First-principles data

1. BaHf$_2$O$_6$Sr (space group #225): PET-OMat-S+D3(BJ) (machine-learned potential) E$_{rel}$ (reference: P4/mmm ordering, 33% unlike pairs) 3.669 meV per atom
2. barium iron niobate (space group #123), P4/mmm atomic arrangement with 67% mixed pairs: PBE+U (remark: doubtful: it includes the strain energy of another functional's geometry) E$_{rel}$ (reference: P4/mmm ordering, 33% unlike pairs) -18.89 meV per atom
3. Hf$_2$RhV (space group #123), P4/mmm atomic arrangement with 67% mixed pairs: MACE-MPA-0 (machine-learned potential) E$_{rel}$ (reference: P4/mmm ordering, 33% unlike pairs) 27.08 meV per atom
4. Ba$_2$BiO$_6$Sc (space group #225), P4/mmm atomic arrangement with 100% mixed pairs: DFT (LDA) (remark: doubtful: it includes the strain energy of another functional's geometry) E$_{rel}$ (reference: P4/mmm ordering, 33% unlike pairs) -71.87 meV per atom